DFT results

We ran rev-vdW-DF2 on the reaction Al(N(CH3)2)(CH3)2* → Al(N(CH3)2)(CH3)* + CH3* on Mo(111) (remark: this method missed its lab check; the saddle has no imaginary mode on a rigid slab) and found that its activation energy from the adsorbed reactant is 0.46 eV and its TS energy vs. gas-phase reactant is -3.10 eV. When an O atom (of a hydroxyl; neighbours In at 2.17 Å (which has 5 O), In at 2.19 Å (6 O); H at 0.991 Å; 0.99 Å from the defect) at interstitial H (charge +1; as a hydroxyl; nearest metals In at 2.4 Å, In at 2.7 Å, In at 2.8 Å, In at 2.9 Å and In at 3.3 Å) in amorphous InZnO_x (In/Zn = 2/1) is calculated with HSE06 ΔSCF on r2SCAN geometries (remark: a learned potential made the glass; without the cell's charged background, about 0.2 eV higher per unit of positive charge), the ΔBE(O 1s) relative to the O mean in the defect-free film is 0.94 eV. We ran PBE0-D3(BJ) on gaseous [GaF3]2 and found that its shortest centre–ligand Ga–F bond length is 1.713 Å, its d_max(Ga-F), center to ligand is 1.897 Å, its intrinsic atomic orbital partial charge on the central gallium is 1.57 e, its q_Bader(Ga), central atom is 2.12 e and its through-space distance between the two central atoms is 2.907 Å. When an O atom (neighbours Zn at 1.97 Å (which has 4 O), Zn at 2.02 Å (4 O), In at 2.11 Å (5 O), Zn at 2.12 Å (5 O)) in non-crystalline In–Ga–Zn oxide with [In]:[Ga]:[Zn] = 5:1:6 (defect-free, quenched sample 1, 1 eV broadening, energy scale calibrated to ZnO's measured peak) is calculated with r2SCAN with a full core hole (remark: such values missed their lab check; a learned potential made the glass), the X-ray absorption onset E_onset at the O K edge (0.25 Mb criterion) is 531.59 eV, the centre of gravity of the oxygen K-edge X-ray absorption spectrum over 528–548 eV is 538.48 eV, the energy of the 1st of 3 peaks in the oxygen K-edge X-ray absorption spectrum is 533.7 eV, the O K-edge absorption peak energy (2nd of 3 peaks) is 537.6 eV and the photon energy at the 3rd of 3 O K-edge absorption maxima is 540.8 eV. We ran r2SCAN on r2SCAN+rVV10 geometries on the adsorbed product of the step N-SiH(NMe2)2* + NH3 → N-SiH(NH2)(NMe2)* + HNMe2 (earlier: SiH(NMe2)3 binds at N-H and loses NMe2 as HNMe2) on β-Si3N4(0001) with 6.0 NH2 and 6.0 NH per nm² (coverage 0.67 per nm²) (remark: the product may have lower forms) and found that its ΔVL on adsorption with respect to the adsorbate-free substrate is 0.17 eV. When the gas-phase reaction Al(EtCp)(CH3)2 → Al(cyclo[C(CH2CH2)CHCHCHCH])(CH3) + CH4 is calculated with transition-state theory on PBE0-D3(BJ) with Lindemann falloff (remark: the same calculation in ωB97M-V missed its lab check on main-group rates), the log10 of the rate constant in s⁻¹ at 300 °C in 100 Pa of N2 is -5.5. When one H2O molecule in hydrogenated amorphous silicon, with 10% H (modelled as H12Si108) (at one cell's bottleneck, centred 0.65 Å from the nearest atom of the undisturbed glass, closest contact H to H 1.57 Å) is calculated with r2SCAN on r2SCAN+rVV10 geometries (remark: not checked against measurements; a learned potential made the glass; for the intact gas, which may also react with the glass; what the saddle joins is unconfirmed), the permeation activation energy EP (maximum along the most favorable pathway through the glass, measured from the free gas) is 1.55 eV and the migration barrier from the lowest-energy site to the highest saddle point on the most favorable path through the glass is 1.53 eV. When AlH(Me-amd) adsorbed on Al/Ir-terminated IrAl(110) (Me-amd: N,N'-dimethylacetamidinate) is calculated with rev-vdW-DF2 (remark: a bond is so stretched that an adsorbate may be little more than its pieces), the q_ads (Bader) is 1.12 e, the adsorption-induced work function change at a coverage of one adsorbate per 1.02 nm² is -1.71 eV and the largest harmonic frequency of the adsorbed species is 3059 cm^-1. We ran DFT-PBEsol on a Cl substitutional on Al in RuAl (Pm-3m) (remark: not checked against measurements) and found that its formation energy relative to the most stable Cl site in the extreme Ru-rich limit, where a native defect has zero formation energy is 0.00 eV, its formation energy relative to the most stable Cl site in the extreme Al-rich limit, where a native defect has zero formation energy is 1.44 eV and its relative formation energy of Cl (most stable site = 0) at chemical potentials midway between the two limits is 0.30 eV. When the gas-phase dissociative ionization e⁻ + ZnH(OEt) → Zn(OEt) + H⁺ + 2 e⁻ is calculated with ωB97M-V//ωB97X-D3(BJ) (remark: not checked against measurements), the thermochemical onset at 0 K is 16.94 eV. When the reaction C2H4* → 2 CH2* on Si-terminated tetragonal WSi2(112) is calculated with harmonic transition-state theory on rev-vdW-DF2 (remark: this method missed its lab check on barriers; the surface itself rearranges), the log10 kb (s⁻¹ per site, unit coverages) at 300 °C is -0.4. When a pair of substitutional Ti and S atoms on the Cu sublattice of copper (Fm-3m, cubic) (108-site supercell, 2.40 Å apart, on lattice sites 2.53 Å apart, sharing 4 host neighbours) is calculated with PBEsol on rescaled r2SCAN geometries (remark: the same calculation in r2SCAN missed its lab check on indium's pairs in Cu and Ag), the Eb (positive if bound) is 0.335 eV. When F interstitial in low-density amorphous InGaZnO4 (5.24 g/cm³) (at a site where it rests at charge -1 as a fluoride ion, with F bonded to Zn at 1.96 Å, Zn at 1.98 Å, Fermi level at the conduction band minimum, against ½F2) is calculated with DD-PBE0 (remark: a learned potential made the glass; not checked against measurements; one site in one model), the defect formation energy E^f[X^q] for q = -1 is -4.14 eV. When H2PO4⁻-promoted hydrolytic scission of the Si–N bond of the Si3N4 model cluster Si(NH2)3-NH2 in water (3 further explicit waters, etchant at 1 mol/L, associative path) is calculated with ωB97M-V/SMD//B3LYP-D4 (remark: this method missed its lab check; ωB97M-V's Si-N barriers are far below those from measured etch rates), the ΔG‡ at 25 °C (maximum rise in G from the reactants or any prior on- or off-path minimum) is 69.7 kJ/mol and the per-bond log10 TST rate (rate in s⁻¹) for 1 M etchant at T = 25 °C is 0.6. When the etch step HCl(g) → Cl (on 1 Hf) + H (on 1 O) (HCl splitting its H-Cl bond, starting over Hf and O) on monoclinic HfO2(001) after amination, with 3.8 bridging NH2 and 3.8 bridging OH per nm² (1.06 nm² cell) is calculated with rev-vdW-DF2//r2SCAN+rVV10 (remark: not checked against measurements; the surface is metastable, as it has a lower form), the energy of the product relative to the separated reactants is -1.20 eV. When an O atom (bonded to 3 Hf at 2.07 to 2.27 Å; 2.3 Å from the defect's centre; 4.7 Å into the monoclinic HfO2(010) from the electrode's outer plane) at an O vacancy (4.3 Å into the monoclinic HfO2(010) from the electrode's outer plane) in a stack of monoclinic HfO2(010) between TiN(001) electrodes with 3.7 more O per nm² is calculated with r2SCAN ΔSCF (remark: atoms' shifts narrowly missed their lab check; one small model of the interface; includes a wider rearrangement of the stack), the EB(O 1s, with defect) − EB(O 1s, same atom without defect) is -0.04 eV. We ran DFT (LDA) on orthorhombic Pca2_1 Hf0.5Zr0.5O2 with Al and Ti on 12.5% and 6.25% of the cation sites and compensating V_O on 3.12% of the O sites (stress-free, one quasi-random Hf13Zr13Al4Ti2O62 cell, single domain, axis 1 the long one and 3 along the polarization as counted from fluorite) (remark: not checked against measurements; a more distorted form of the stress-free polar phase is lower; uncertain, as one strain is very soft) and found that its piezoelectric modulus d33 is -5.3 pm/V, its piezoelectric modulus d31 is -3.4 pm/V, its piezoelectric modulus d32 is -0.2 pm/V, its piezoelectric modulus d15 is -6.0 pm/V and its piezoelectric modulus d24 is 8.2 pm/V. We ran rev-vdW-DF2 on COOH* dissociation into CO* and OH* on Rh(111) (remark: this method missed its lab check) and found that its activation energy from the adsorbed reactant is 0.52 eV. We ran DFT-HSE06 on Sn on B's site beside Cl on N's site in free-standing monolayer h-BN (remark: such sites, shapes and spins missed their lab check) and found that its net spin polarization N_↑ − N_↓ in the +1 charge state is 0.0 Bohr magnetons, its nearest-neighbor Sn–N distance in charge state +1 is 2.05 Å, its q_Bader(Sn), charge state +1 is 1.25 e, its nearest-neighbor Cl–B distance in charge state +1 is 1.90 Å, its q_Bader(Cl), charge state +1 is -0.70 e and its net spin polarization N_↑ − N_↓ in the 0 charge state is 1 Bohr magnetons. When the reaction Al(CH3)3Cl* → Al(CH3)3* + Cl* on Al/Rh-terminated RhAl(110) is calculated with optB88-vdW//rev-vdW-DF2 (remark: the same calculation in rev-vdW-DF2 missed its lab check; a pose with a barely broken bond is lower), the activation energy from the adsorbed reactant is 0.14 eV. When the gas-phase dissociative ionization e⁻ + HfF4(PMe3) → HfF4⁺ + PMe3 + 2 e⁻ is calculated with PBE0-D3(BJ)//ωB97X-D3(BJ) (remark: not checked against measurements), the thermochemical onset at 0 K is 14.81 eV. When adsorbed H2O on hydroxylated anatase-TiO2(001), 4.7 terminal OH/nm² (coverage 0.78 per nm², intact) is calculated with ωB97M-V//r2SCAN+rVV10 (remark: not checked against measurements; the real surface's reconstruction is left out), the adsorption energy, negative when adsorption is favourable is -0.60 eV. We ran CCSD(T)//ωB97X-D3(BJ) on gaseous PdF4 (name: palladium tetrafluoride) (remark: not checked against measurements; a large triples correction) and found that its anion vertical electron detachment energy (VEDE) is 6.47 eV. When a two-atom system of uncharged V and La in free space (lowest electronic state found, relative to the separate atoms) is calculated with scalar-relativistic PBE0 (remark: not checked against measurements), the E_int at R = 0.3 Å is 8100.4 eV, the E_int at R = 0.35 Å is 5469.4 eV, the E_int at R = 0.4 Å is 3854.8 eV, the E_int at R = 0.45 Å is 2773.6 eV, the E_int at R = 0.5 Å is 1992.7 eV and the E_int at R = 0.6 Å is 1070.7 eV. We ran rev-vdW-DF2 on the elementary step CH2CHCH* → CHCHCH* + H* at the Al/Ni-terminated (110) surface of NiAl (remark: this method missed its lab check) and found that its activation energy from the adsorbed reactant is 0.65 eV. When the gas-phase reaction [InMe2Cl]2 → 2 InMe2Cl is calculated with a collision-limit estimate on PBE0-D3(BJ) (remark: not checked against measurements), the log₁₀ of the upper-bound high-pressure-limit rate coefficient in s⁻¹ at 200 °C is 3.7, the log₁₀ of the upper-bound high-pressure-limit rate coefficient in s⁻¹ at 300 °C is 6.3 and the log₁₀ of the upper-bound high-pressure-limit rate coefficient in s⁻¹ at 400 °C is 8.0. When the gas-phase dissociation IrCp(chd)⁺ → Ir(chd) + Cp⁺ (chd: 1,3-cyclohexadiene) is calculated with ωB97M-V//ωB97X-D3(BJ) (remark: not checked against measurements), the 0 K dissociation energy is 7.16 eV. We ran PBEsol on r2SCAN geometries on the recoil ejection of H from the surface of initially bare Ru(0001), then modified (added H: 4.0 per nm²) (kick along the outward normal to the H atom, which has 3 H-Ru bonds to the surface and is outermost, 0.76 nm² cell at 0 K) (remark: the same calculation in r2SCAN missed its lab check on differences between elements' cohesive energies) and found that its E_removal (neutral H to infinite separation, unrelaxed) is 3.16 eV. We ran DFT-r2SCAN on SiGe:N (F-43m, [N] = 1.5×10²¹ cm⁻³, 6.25% of the Ge sublattice) (ordered alloy, periodic array of neutral dopants, at the undoped r2SCAN lattice, site symmetry 3m, no spin-orbit coupling) (remark: not checked against measurements; another form is close in energy, and other methods may prefer it) and found that its conduction valley offset ΔEL from the band edge (undoped host) is 0.421 eV. We ran HSE06-D3(BJ)//r2SCAN+rVV10 on tris(tert-butoxy)(hydroxy)silane adsorbed on SiOCH model surface of methylated a-SiO2 (2.8 Si-CH3/nm², 1.4 OH/nm²) (1.45 nm² cell) (remark: not checked against measurements; one patch of a glass that a learned potential made; the slab may have a lower form) and found that its adsorption energy for molecular (undissociated) adsorption, negative if favourable is -1.19 eV. We ran r2SCAN+rVV10//rev-vdW-DF2 on hydrogen loss from adsorbed SiH3N(CH3)2 (SiH3N(CH3)2* → SiH2N(CH3)2* + H*) on the Si/Ti-terminated C54-TiSi2(131) slab with bulk axes a < b < c (remark: not checked against measurements) and found that its energy change of the surface reaction, each species adsorbed on its own is -0.73 eV. We ran DFT-HSE06 on an intact O2 molecule in the interstitial space of amorphous In–Ga–Zn oxide (In/Ga/Zn = 4/2/3) (remark: a learned potential made the glass; not checked against measurements, and a related check on crystals missed) and found that its standard deviation over sites beside voids of the effective correlation energy U is 0.18 eV.